DFT results

Within r2SCAN meta-GGA, YMgNi [P-62m] is found to have a magnetic moment of 0.00 μB/atom.
Within HSE06 hybrid DFT, Na3ScBr6 [P-31c, trigonal] is found to have a magnetic moment of 0.00 μB/atom.
aluminium molybdate [R-3, rhombohedral] was studied in r2SCAN meta-GGA, where its magnetic moment equals 0.00 μB/atom.
La2Ac [P6/mmm] was studied in DFT (PBE), where its magnetic moment equals 0.00 μB/atom.
Ir2BeAl [Fm-3m, cubic] was studied in r2SCAN meta-GGA, where its magnetic moment equals 0.00 μB/atom.
Within r2SCAN meta-GGA, Ba2CuNiN2 [Pmmm, orthorhombic] is found to have a magnetic moment of 0.00 μB/atom.
thorium nitride iodide [P4/nmm, tetragonal] was studied in r²SCAN+D4, where its magnetic moment equals 0.00 μB/atom.
aluminium arsenite [R-3, rhombohedral] was studied in r²SCAN+rVV10, where its magnetic moment equals 0.00 μB/atom.
CuAlS2 [Cm] was studied in HSE06+D3, where its magnetic moment equals 0.00 μB/atom.
Within r2SCAN meta-GGA, Lu5Pt2In [I4/mcm] is found to have a magnetic moment of 0.04 μB/atom.
LaNiBi [P63/mmc, hexagonal] was studied in DFT (PBE), where its magnetic moment equals 0.00 μB/atom.
Within r²SCAN+rVV10, ThCu2Sn2 [P4/nmm, tetragonal] is found to have a magnetic moment of 0.00 μB/atom.
Within r²SCAN+rVV10, ZrPtAu [I4mm, tetragonal] is found to have a magnetic moment of 0.00 μB/atom.
Zr6Nb2C7 [Fm-3m, cubic] was studied in r2SCAN meta-GGA, where its magnetic moment equals 0.00 μB/atom.
SrPd2As2 [I4/mmm, tetragonal] was studied in r2SCAN meta-GGA, where its magnetic moment equals 0.00 μB/atom.
Within r²SCAN+rVV10, CaSiSe3 [P21/c, monoclinic] is found to have a magnetic moment of 0.00 μB/atom.